DFT results

Compound; System; Theory; Remark; Log10 of the equilibrium fractional coverage by the intact molecule, ignoring reactions (400 °C)
amorphous SiO2 with 4.1 OH per 100 Å² of surface; "MoO2Cl2 adsorbed on a full inhibitor layer of acetic acid (bound by AcOH + OH* → C2H3O2* + H2O; 3.4 per nm²), 1.45 nm² supercell, gas pressure 10 Pa"; transition-state theory on HSE06-D3(BJ)//r2SCAN+rVV10; "not checked against measurements; one patch of a glass that a learned potential made; the slab has a lower form; with estimated vibrations"; -7.9